Simulation summary

[r²SCAN+rVV10] AgMg2InTe4 (I-42m): percent change of axes for 1 percent of volume (a) = 0.32, percent change of axes for 1 percent of volume (c) = 0.36
[r2SCAN] Ti3TaC4 (Cmmm): percent change of axes for 1 percent of volume (a) = 0.33, percent change of axes for 1 percent of volume (b) = 0.34, percent change of axes for 1 percent of volume (c) = 0.33
[r2SCAN] MoAl₅ (P6₃22): percent change of axes for 1 percent of volume (a) = 0.35, percent change of axes for 1 percent of volume (c) = 0.29
[r²SCAN+U] CuCo(PO₄)₂ (P2₁/m): percent change of axes for 1 percent of volume (a) = 0.56, percent change of axes for 1 percent of volume (b) = 0.13, percent change of axes for 1 percent of volume (c) = 0.35
[r²SCAN+U] SnMoF₆ (C2/m): percent change of axes for 1 percent of volume (a) = 0.28, percent change of axes for 1 percent of volume (b) = -0.04, percent change of axes for 1 percent of volume (c) = 0.57
[r²SCAN+rVV10] Cd₄TeSeS₂ (I4̄2m): percent change of axes for 1 percent of volume (a) = 0.32, percent change of axes for 1 percent of volume (c) = 0.36
[r²SCAN+rVV10] Sr₅Sn₂P₆ (Pbam): percent change of axes for 1 percent of volume (a) = 0.34, percent change of axes for 1 percent of volume (b) = 0.34, percent change of axes for 1 percent of volume (c) = 0.32
[r²SCAN+rVV10] 3R-niobium disulfide (R3m): percent change of axes for 1 percent of volume (a) = 0.12, percent change of axes for 1 percent of volume (c) = 0.76
[r2SCAN] YAsS (Pnma): percent change of axes for 1 percent of volume (a) = 0.37, percent change of axes for 1 percent of volume (b) = 0.29, percent change of axes for 1 percent of volume (c) = 0.34
[r2SCAN] TbFe₂B₂ (I4/mmm) (remark: In frozen waves, with the same functional and other k-points, the mode nearest to the one at 322 cm⁻¹ lies at 306, so that frequency is doubtful): percent change of axes for 1 percent of volume (a) = 0.26, percent change of axes for 1 percent of volume (c) = 0.49
[r2SCAN] hexagonal zirconium monoxide: percent change of axes for 1 percent of volume (a) = 0.37, percent change of axes for 1 percent of volume (c) = 0.27
[r2SCAN] Ba4HfTi3O12 (I4mm): percent change of axes for 1 percent of volume (a) = 0.25, percent change of axes for 1 percent of volume (c) = 0.50
[r2SCAN] Sc₂S₃ (scandium(III) sulfide) (C2/m): percent change of axes for 1 percent of volume (a) = 0.32, percent change of axes for 1 percent of volume (b) = 0.30, percent change of axes for 1 percent of volume (c) = 0.38
[r²SCAN+rVV10] orthorhombic silicon phosphide (Cmc2₁): percent change of axes for 1 percent of volume (a) = 0.08, percent change of axes for 1 percent of volume (b) = 0.07, percent change of axes for 1 percent of volume (c) = 0.85
[r2SCAN] Ti₃Te₄ (C2/m): percent change of axes for 1 percent of volume (a) = 0.34, percent change of axes for 1 percent of volume (b) = 0.31, percent change of axes for 1 percent of volume (c) = 0.31
[r²SCAN+rVV10] In₂AsP (I4̄2d): percent change of axes for 1 percent of volume (a) = 0.34, percent change of axes for 1 percent of volume (c) = 0.33
[r2SCAN] ScGe3 (Cmcm): percent change of axes for 1 percent of volume (a) = 0.36, percent change of axes for 1 percent of volume (b) = 0.37, percent change of axes for 1 percent of volume (c) = 0.27
[r2SCAN] NiSi₂ (nickel disilicide) (Cmce): percent change of axes for 1 percent of volume (a) = 0.37, percent change of axes for 1 percent of volume (b) = 0.31, percent change of axes for 1 percent of volume (c) = 0.32
[r2SCAN] LaCrAsO (P4/nmm): percent change of axes for 1 percent of volume (a) = 0.25, percent change of axes for 1 percent of volume (c) = 0.49
[r2SCAN] Ta6S (P-1): percent change of axes for 1 percent of volume (a) = 0.44, percent change of axes for 1 percent of volume (b) = 0.27, percent change of axes for 1 percent of volume (c) = 0.30
[r2SCAN] FeB-type titanium monosilicide: percent change of axes for 1 percent of volume (a) = 0.41, percent change of axes for 1 percent of volume (b) = 0.29, percent change of axes for 1 percent of volume (c) = 0.30
[r2SCAN] ZnSeO₃ (zinc selenite) (Pnma): percent change of axes for 1 percent of volume (a) = 0.28, percent change of axes for 1 percent of volume (b) = 0.37, percent change of axes for 1 percent of volume (c) = 0.35
[r2SCAN] Sr2CoScAsO3 (P4/nmm): percent change of axes for 1 percent of volume (a) = 0.26, percent change of axes for 1 percent of volume (c) = 0.48
[r²SCAN+rVV10] ottemannite Sn2S3 (Pnma): percent change of axes for 1 percent of volume (a) = 0.48, percent change of axes for 1 percent of volume (b) = 0.04, percent change of axes for 1 percent of volume (c) = 0.49
[r²SCAN+rVV10] ErHCl (R3̄m): percent change of axes for 1 percent of volume (a) = 0.15, percent change of axes for 1 percent of volume (c) = 0.70
[r2SCAN] Eu₂PdSi₃ (P6/mmm): percent change of axes for 1 percent of volume (a) = 0.21, percent change of axes for 1 percent of volume (c) = 0.58
[r²SCAN+rVV10] H₅As₃O₁₀ (triarsenic acid) (P1̄): percent change of axes for 1 percent of volume (a) = 0.13, percent change of axes for 1 percent of volume (b) = 0.31, percent change of axes for 1 percent of volume (c) = 0.47
[r²SCAN+U] La₂Mo₂O₇ (Pnnm): percent change of axes for 1 percent of volume (a) = 0.23, percent change of axes for 1 percent of volume (b) = 0.58, percent change of axes for 1 percent of volume (c) = 0.19
[r2SCAN] MgInF₅ (C2/c): percent change of axes for 1 percent of volume (a) = 0.34, percent change of axes for 1 percent of volume (b) = 0.34, percent change of axes for 1 percent of volume (c) = 0.36
[r²SCAN+rVV10] Ba₂MnS₃ (Pnma): percent change of axes for 1 percent of volume (a) = 0.38, percent change of axes for 1 percent of volume (b) = 0.28, percent change of axes for 1 percent of volume (c) = 0.34
[r2SCAN] TaON (tantalum oxynitride) (C2/m): percent change of axes for 1 percent of volume (a) = 0.37, percent change of axes for 1 percent of volume (b) = 0.31, percent change of axes for 1 percent of volume (c) = 0.30
[r2SCAN] ZnSe2O5 (Pbcn): percent change of axes for 1 percent of volume (a) = 0.28, percent change of axes for 1 percent of volume (b) = 0.21, percent change of axes for 1 percent of volume (c) = 0.51